Calculated properties

Rh₂₃FeNb₈ in P4/mmm
functional: GGA-PBEsol
enthalpy of formation: -0.5 eV atom⁻¹

NiIr3Si2 in P-4m2
functional: r²SCAN
enthalpy of formation: -0.5 eV atom⁻¹

InTi₃B in Pm-3m, no spin
functional: r²SCAN
enthalpy of formation: -0.5 eV atom⁻¹

ordered Cd₀.₈Zn₀.₂S in I-4
functional: r2SCAN+rVV10
enthalpy of formation: -0.8 eV atom⁻¹

RuSi₄P₄ in P1
functional: HSE
enthalpy of formation: -0.5 eV atom⁻¹

In₃CuSe₅ in P1
functional: r2SCANh
enthalpy of formation: -0.7 eV atom⁻¹

Ca2Ge in Pnma
functional: r2SCANh
enthalpy of formation: -0.7 eV atom⁻¹

Pd₄Lu₅Si₆ in C2/m
functional: r²SCAN
enthalpy of formation: -0.9 eV atom⁻¹

La12Ga20O47S in P1
functional: HSE
enthalpy of formation: -2.6 eV atom⁻¹

Ga₄Pt₆La in P-6m2
functional: r²SCAN
enthalpy of formation: -0.9 eV atom⁻¹

Nb₅Ba₂O₉ in P4/mmm
functional: GGA-PBEsol
enthalpy of formation: -2.7 eV atom⁻¹

Sr2CeNb2N6 in I4/mmm
functional: HSE
enthalpy of formation: -1.3 eV atom⁻¹